First-principles data

crystal	system	method	remark	result
amorphous HfO2 film surface with an areal OH density of 6.7/nm²	reaction O-H* + GaMe3 → O-GaMe2* + CH4 (GaMe3 = trimethylgallium) at a full inhibitor layer of (dimethylamino)trimethylsilane (bound by SiMe3(NMe2) + H* → SiC3H9* + C2H7N; 2.5 per nm²), 1.19 nm² cell, gas at 10 Pa	transition-state theory on ωB97M-V//r2SCAN+rVV10	not checked against measurements; one patch of a glass that a learned potential made; with estimated vibrations	common logarithm of the net per-site reaction rate in s⁻¹ at 150 °C, competition from other reactions ignored -1.9; common logarithm of the net per-site reaction rate in s⁻¹ at 250 °C, competition from other reactions ignored -2.2; common logarithm of the net per-site reaction rate in s⁻¹ at 350 °C, competition from other reactions ignored -2.4
Cu(110) (clean surface)	reaction MoO2Cl2 → MoO2Cl* + Cl* at a full inhibitor layer of butanethiol (bound by BuSH → C4H9S* + ½ H2; 5.6 per nm²), 1.08 nm² cell, gas at 10 Pa	transition-state theory on r2SCAN+rVV10	not checked against measurements; from a constrained structure, not a true saddle; the inhibitors move aside, over an unknown barrier; the product can fall back, so it assumes a further step that takes 1 s; the top may be a constrained point on the way into the layer; with estimated vibrations	common logarithm of the net per-site reaction rate in s⁻¹ at 250 °C, competition from other reactions ignored -12.5; common logarithm of the net per-site reaction rate in s⁻¹ at 400 °C, competition from other reactions ignored -9.8; common logarithm of the net per-site reaction rate in s⁻¹ at 550 °C, competition from other reactions ignored -9.4
clean (100)-oriented TiN surface	reaction Mo(cht)(CO)3 → C10H7MoO3* + H* (by C-H scission, on the surface's metal atoms; Mo(cht)(CO)3 = tricarbonyl(cycloheptatriene)molybdenum) at a full inhibitor layer of aniline (bound by aniline → C6H6N* + ½ H2; 4.5 per nm²), 1.78 nm² cell, gas at 10 Pa	transition-state theory on rev-vdW-DF2//r2SCAN+rVV10	not checked against measurements; from a constrained structure, not a true saddle; other bonds change too; the final products' energy is unknown; with estimated vibrations	common logarithm of the net per-site reaction rate in s⁻¹ at 150 °C, competition from other reactions ignored -54.1; common logarithm of the net per-site reaction rate in s⁻¹ at 250 °C, competition from other reactions ignored -44.4; common logarithm of the net per-site reaction rate in s⁻¹ at 350 °C, competition from other reactions ignored -37.7
Ru(0001) (clean surface)	reaction Ru(acac)3 → C15H20O6Ru* + H* (by C-H scission; Ru(acac)3 = tris(acetylacetonato)ruthenium) at a full inhibitor layer of (dimethylamino)trimethylsilane (bound by SiMe3(NMe2) → SiC5H14N* + ½ H2; 1.9 per nm²), 1.57 nm² cell, gas at 10 Pa	transition-state theory on optB88-vdW//r2SCAN+rVV10	not checked against measurements; an unconfirmed saddle; assumes that the H is carried off; the inhibitors move aside, over an unknown barrier; with estimated vibrations	common logarithm of the net per-site reaction rate in s⁻¹ at 150 °C, competition from other reactions ignored -2.5; common logarithm of the net per-site reaction rate in s⁻¹ at 250 °C, competition from other reactions ignored -3.3; common logarithm of the net per-site reaction rate in s⁻¹ at 350 °C, competition from other reactions ignored -3.8
amorphous SiO2 film surface with an areal OH density of 4.1/nm²	reaction [C8H18O3P]* + Mo(CO)6 → [C8H18O3P]Mo(CO)5* + CO at a full inhibitor layer of octylphosphonic acid (bound by OctPO3H2 + OH* → PC8H18O3* + H2O; 4.1 per nm²), less one molecule per cell,, 1.45 nm² cell, gas at 10 Pa	transition-state theory on rev-vdW-DF2//r2SCAN+rVV10	not checked against measurements; an unconfirmed saddle; one patch of a glass that a learned potential made; the reference layer relaxed to a lower form; the separated products may be too high; the slab has a lower form; with estimated vibrations	common logarithm of the net per-site reaction rate in s⁻¹ at 150 °C, competition from other reactions ignored -20.2; common logarithm of the net per-site reaction rate in s⁻¹ at 250 °C, competition from other reactions ignored -16.4; common logarithm of the net per-site reaction rate in s⁻¹ at 350 °C, competition from other reactions ignored -13.8
W(110) (clean surface)	reaction HfCp(OMe)3 → C8H13HfO3* + H* (by C-H scission; HfCp(OMe)3 = (cyclopentadienyl)trimethoxohafnium) at a full inhibitor layer of butanethiol (bound by BuSH → C4H9S* + ½ H2; 6.1 per nm²), less one molecule per cell,, 1.48 nm² cell, gas at 10 Pa	transition-state theory on optB88-vdW//r2SCAN+rVV10	not checked against measurements; an unconfirmed saddle; assumes that the H is carried off; the inhibitors move aside, over an unknown barrier; the reference layer relaxed to a lower form; with estimated vibrations	common logarithm of the net per-site reaction rate in s⁻¹ at 150 °C, competition from other reactions ignored -22.0; common logarithm of the net per-site reaction rate in s⁻¹ at 250 °C, competition from other reactions ignored -19.2; common logarithm of the net per-site reaction rate in s⁻¹ at 350 °C, competition from other reactions ignored -17.3